Compound, System, Method, Remark, ¹⁷O NMR quadrupolar coupling parameter C_Q [MHz], Asymmetry η_Q of the quadrupole coupling tensor
amorphous-phase InGaZnO₄, "O atom (bonded to 2 In, 1 Ga and 1 Zn; 2.70 Å from the defect) at an O vacancy holding two H (charge +2; as one H on metal and a hydroxyl; the missing O was bonded to 2 Ga and 1 Zn; nearest metals Ga at 2.0 Å, Zn at 2.1 Å, Ga at 2.5 Å, Ga at 3.1 Å and In at 3.4 Å)", DFT (r2SCAN), such values missed their lab check; a learned potential made the glass, -2.82, 0.42